Calculated properties

copper titanate (space group P-1, #2) was studied in mBEEF, where its largest spin moment on one atom equals 0.666 μB.